Within r²SCAN, lutetium(III) fluoride (P-3m1) is found to have a m<sub>h</sub>* (ab plane) of 3.5 m₀ and a c-axis hole effective mass of 1.6 m₀. Within r²SCAN, TiK2TeO6 (R3) is found to have a m<sub>h</sub>* (ab plane) of 18 m₀ and a c-axis hole effective mass of 38 m₀. RhBa<sub>6</sub>P<sub>2</sub>Cl<sub>3</sub> (C2/m) was studied in r2SCAN+rVV10, where its hole mass 12° off [10−1] equals 4.3 m₀, its hole mass along the b-axis equals 6.6 m₀ and its hole mass 12° off [101] equals 18 m₀. Ru<sub>2</sub>Tm<sub>5</sub>O<sub>12</sub> (C2/m) was studied in r²SCAN, where its c-axis hole effective mass equals 12 m₀ and its hole mass along the b-axis equals 16 m₀. In<sub>2</sub>S<sub>5</sub> (C2/c) was studied in r2SCAN+rVV10, where its effective hole mass along a direction 8° from the a axis equals 1.6 m₀, its hole mass along the b-axis equals 2.6 m₀ and its hole effective mass at 8° from the c* axis equals 5.5 m₀. Cs2AgBaBr5 (Cmc21) was studied in r2SCAN+rVV10, where its c-axis hole effective mass equals 1.2 m₀ and its hole effective mass along [100] equals 1.3 m₀. Within r²SCAN, CsZn4(BO3)(PO4)2 (P21/m, #11) is found to have an effective hole mass along a direction 2° from the a axis of 4.3 m₀, a hole mass along the b-axis of 11 m₀ and a hole effective mass at 2° from the c* axis of 20 m₀. Within r2SCAN+rVV10, NpAg<sub>2</sub>SrCl<sub>8</sub> (P-1) is found to have a m<sub>h</sub> at 3° to [001] of 2.4 m₀, a hole effective mass at 18° from the normal to the bc plane of 5.3 m₀ and a hole mass 27° off [110] of 13 m₀. Within r2SCAN+rVV10, SnSbSe (R-3m) is found to have a m<sub>h</sub>* (ab plane) of 0.45 m₀ and a c-axis hole effective mass of 0.59 m₀. Li3NdTm2Se6 (C2/m) was studied in r²SCAN, where its effective mass of holes along c* equals 0.35 m₀, its hole effective mass along [100] equals 1.9 m₀ and its hole mass along the b-axis equals 1.9 m₀. Within r2SCAN+rVV10, KNdTe4 (P4/nbm) is found to have a m<sub>h</sub>* (ab plane) of 0.26 m₀ and a c-axis hole effective mass of 15 m₀. PdLiO<sub>2</sub> (P-1) was studied in r²SCAN, where its effective hole mass along a direction 6° from the a axis equals 0.75 m₀, its hole mass 13° off [11−1] equals 3.4 m₀ and its hole mass 12° off [1−1−1] equals 5.1 m₀.